Simulation summary

## NiAs-type CuSn, Ti replacing Sn, 1/16 substitution
PET-OMat-S (machine-learned potential) results
substitution energy: 0.64 eV

## Mo$_{4}$Ta$_{5}$ (P$\bar{3}$m1, trigonal), Nb replacing Ta (site 3 of 3), 1/20 substitution
DFT-r2SCAN results
substitution energy: 0.04 eV

## Al$_{4}$InP$_{3}$Sb$_{2}$ (R3m, rhombohedral), Sn replacing In, 1/4 substitution
PET-OMAD-S (machine-learned potential) results
substitution energy: 0.51 eV

## AgPd$_{3}$S$_{4}$ (P4$_{2}$/m, tetragonal), Se replacing S, 1/16 substitution
DFT-r2SCAN results
substitution energy: 0.20 eV

## GaPdLa (P$\bar{6}$m2, hexagonal), Al replacing Ga, 1/12 substitution
SevenNet-0 (machine-learned potential) results
remark: doubtful: it relaxed to a cell whose proportions differ from the given one's by over 8%
substitution energy: 0.10 eV

## Cs2Hg3Sn2S8 (P-1), Al substituting for Hg (3-fold site), 1 in 6
DFT-HSE06 results
remark: doubtful: it includes the strain energy of another functional's geometry
substitution energy: -1.29 eV

## MnTe2 (Cmcm), Cr substituting for Mn, 1 in 8
optB88-vdW results
remark: doubtful: it includes the strain energy of another functional's geometry
substitution energy: 0.21 eV

## La2Ir5Ni5 (Pmmm), Cu substituting for Ir (next to 4 Ir and 4 Ni), 1 in 10
PET-OMat-S (machine-learned potential) results
substitution energy: 0.47 eV

## HgAg$_{2}$GeTe$_{4}$ (I$\bar{4}$, tetragonal), Co replacing Ag (site 1 of 2), 1/8 substitution
DFT-r2SCAN results
remark: doubtful: the run may have ended in a false, metastable or unconverged electronic or spin state
substitution energy: 0.62 eV

## Ni$_{2}$BaGe (P6$_{3}$/mmc, hexagonal), Sn replacing Ge, 1/8 substitution
PET-OMAD-S (machine-learned potential) results
substitution energy: 0.42 eV

## ScRuGa3 (Pm-3m), Sn substituting for Ga (14-fold site), 1 in 18
r2SCAN+D3(BJ)-ATM results
substitution energy: -0.05 eV

## W$_{4}$S$_{7}$Te (Pm, monoclinic), P replacing S (site 7 of 7), 1/28 substitution
r2SCAN+D3(BJ) results
substitution energy: 1.93 eV

## Co$_{7}$Zr$_{4}$Ge$_{6}$ (Im$\bar{3}$m, cubic), Sn replacing Ge, 1/12 substitution
DFT-r2SCAN results
substitution energy: 1.11 eV

## Al$_{4}$Ba$_{2}$Si$_{3}$Ge (C222, orthorhombic), Sn replacing Si (5-fold site), 1/9 substitution
DFT-PBEsol results
substitution energy: -0.10 eV

## Rh$_{2}$ZrHf$_{3}$ (P4mm, tetragonal), Nb replacing Zr, 1/4 substitution
DFT-HSE06 results
substitution energy: 0.37 eV

## rock-salt TiC (Fm-3m), Re substituting for Ti, 1 in 16
DFT (LDA) results
remark: doubtful: it includes the strain energy of another functional's geometry
substitution energy: 1.84 eV

## ZnHgSe$_{2}$ (P3m1, trigonal), Ga replacing Zn (site 4 of 4), 1/12 substitution
DFT-r2SCAN results
substitution energy: 1.16 eV

## TiS3 (P21/m), Al substituting for Ti, 1 in 8
r2SCAN+D3(BJ) results
substitution energy: 2.86 eV

## AlGa$_{3}$Pt$_{4}$La$_{2}$ (P$\bar{4}$m2, tetragonal), Ba replacing La, 1/8 substitution
DFT-HSE06 results
substitution energy: 1.46 eV

## GeBi2Te4 (R-3m), Ta substituting for Ge, 1 in 4
DFT-HSE06 results
remark: doubtful: it includes the strain energy of another functional's geometry
substitution energy: 0.99 eV

## AgBiSBr2 (Cmcm), As substituting for S, 1 in 6
PET-OMAD-S (machine-learned potential) results
remark: doubtful: it includes the strain energy of another functional's geometry
substitution energy: 1.23 eV

## CaPtAs (Pmc21), Hf substituting for Ca (next to 4 As and 6 Pt), 1 in 8
DFT-r2SCAN results
substitution energy: 1.18 eV

## Ga$_{2}$InP$_{2}$As (P3m1, trigonal), Si replacing As (site 2 of 2), 1/6 substitution
r2SCAN+D3(BJ) results
remark: doubtful: it includes the strain energy of another functional's geometry
substitution energy: 1.69 eV

## InGaN2 (Cm), O substituting for N (site 8 of 8), 1 in 16
DFT-PBEsol results
substitution energy: -1.72 eV

## RhIrB2O6 (R-3), Pt substituting for Ir, 1 in 4
DFT-HSE06 results
remark: doubtful: it includes the strain energy of another functional's geometry
substitution energy: 2.10 eV

## Y3AlC (Pm-3m), B substituting for C, 1 in 8
MACE-MPA-0 (machine-learned potential) results
substitution energy: 1.59 eV

## hexagonal gallium sesquisulfide, Te replacing S (site 3 of 3), 1/18 substitution
PET-OMat-S (machine-learned potential) results
substitution energy: 0.91 eV

## Cd5ZnS5Te (P3m1), Tl substituting for Cd (site 3 of 5), 1 in 20
BEEF-vdW results
remark: doubtful: it includes the strain energy of another functional's geometry
substitution energy: 1.47 eV

## Cr$_{2}$VScO$_{6}$ (R3, rhombohedral), Ni replacing Cr (site 1 of 2), 1/8 substitution
DFT-PBEsol results
substitution energy: 2.41 eV

## PdY$_{2}$Se (R$\bar{3}$m, rhombohedral), Te replacing Se, 1/7 substitution
MACE-MPA-0 (machine-learned potential) results
substitution energy: 0.89 eV

## cristobalite-type PNO (I2$_{1}$2$_{1}$2$_{1}$, orthorhombic), Si replacing P, 1/12 substitution
DFT-HSE06 results
substitution energy: 0.24 eV

## AgNa$_{2}$P (Cmcm, orthorhombic), Hg replacing Na, 1/16 substitution
r2SCAN+D3(BJ) results
substitution energy: 1.55 eV